Simulation summary

According to DFT (r2SCAN), tetragonal LiZn2GaO4 (space group #121) (temperature: 300) has a lattice thermal conductivity along the c axis at 300 K (BTE, r2SCAN) of 28.55 W m⁻¹ K⁻¹.